OsSe2(010) surface [Pnnm, no. 58], 11.9 Å film | PBEsol | ionization energy: 4.93 eV
HgTiO2Cl2, two-dimensional (2D) nanosheet | PBE (remark: doubtful) | ionization energy: 7.66 eV